Simulation summary

TiS2 (space group R-3m), gap: HSE06; Meep, on r²SCAN+D4 with the gap of HSE06; two-pitch best-focus delta of the mask 9.8 nm; image contrast of the mask's dense lines 93.9 %
O'3-sodium nickel dioxide, temperature: 300; Boltzmann equation in r²SCAN+U (remark: without scattering by spins); Tr(κph)/3 at 300 K from the phonon Boltzmann equation at the r2SCAN+U level 17.07 W/m·K; lattice thermal conductivity along the least conductive direction at 300 K (r2SCAN+U) 8.31 W/m·K; r2SCAN+U anisotropy ratio (max/min) of the lattice thermal conductivity at 300 K 3.6
rhombohedral Ag3Cr3Fe2Li4O16 (space group R3m); r²SCAN+U; formation enthalpy -1.55 eV per atom
monoclinic Ge2OsTe2 (space group P2_1/c); r²SCAN+rVV10; mean atomic volume 22.1 Å³ per atom
ScGaO3 (space group I-4m2); r2SCAN; rigidity modulus 79 GPa; Young's modulus 208 GPa
rhombohedral BaCeP2 (space group R-3m), wavelength: 850, thickness: 1500, diameter: 20, bias: 2, gap: HSE06, bands: hse06; HSE06, with r²SCAN's spin-orbit correction; calculated photodiode band gap 0.97 eV
orthorhombic Ge3O8Ti (space group Immm); evGW0 from r²SCAN; minimum vertical QP gap in eigenvalue-only self-consistent GW with fixed W (evGW0) 4.59 eV
thortveitite-type scandium digermanate; HSE06; calculated Eg (direct) 6.40 eV
monoclinic B4H7N3O5 (space group P2_1); HSE06+D3; calculated Eg (direct) 6.51 eV; D_calc 1.75 g cm⁻³; energy relative to the most stable decomposition products 76 meV/atom
Sb4B3N3Te3 (space group P3), (0001) surface; r²SCAN+rVV10; surface energy per unit area 0.13 J m⁻²
2H delafossite AlAuO2, temperature: 300, grain: 20; r2SCAN; largest principal value of the r2SCAN BTE lattice thermal conductivity tensor at 300 K 39.68 W/m·K; mean κ_lat at 300 K with no phonon–isotope scattering (r2SCAN phonon BTE) 38.23 W/m·K; 4ph scattering rate Γ_4ph normalised by the total rate for heat-carrying modes at 300 K (BTE with r2SCAN force constants) 11.6 %; phonon MFP at 50% of cumulative κL at 300 K from the Boltzmann transport equation with r2SCAN 46.1 nm; lattice contribution to the thermal conductivity along a at 300 K (Boltzmann transport, r2SCAN functional) 39.68 W/m·K; b-axis lattice thermal conductivity at 300 K from the Boltzmann transport equation with r2SCAN 39.68 W/m·K
Cr2SiO5 (space group P-1); r2SCAN (remark: the crystal is unstable); energy release (−ΔE) for reaction with water ice 0.32 eV per molecule
monoclinic ferric niobate (space group C2/m); r²SCAN+U; magnetic energy difference ΔE = E_other − EFM (lowest-energy other order) -86 meV per magnetic atom
orthorhombic IrO12Rh3W2 (space group Cmm2); r²SCAN+U; rigidity modulus 89 GPa; Young's modulus 239 GPa
tetragonal MnPd2Sc (space group P4/mmm), (111)-oriented surface; r2SCAN; electron work function 4.06 eV
orthorhombic AgBi8Cu7O8S6Se2 (space group Pmm2); r²SCAN+rVV10; D_calc 8.56 g cm⁻³; energy relative to the most stable decomposition products 12 meV/atom; crystal binding energy relative to isolated atoms 3.88 eV per atom